Calculated properties

r2SCAN+rVV10 run on clean Pt(111), full inhibitor layer of butanal (bound by butanal → C4H7O* + ½ H2), 1.67 nm² cell, 5.4 molecules per nm² finished: average length of the C–Pt bonds anchoring the molecules to the surface = 1.96 Å, average length of the O–Pt bonds anchoring the molecules to the surface = 2.26 Å, average total Bader charge of the largest chemisorbed fragment of a molecule = -0.07 e, change in the cell's dipole moment from the uninhibited surface (positive if its positive end points outward) = 1.63 e Å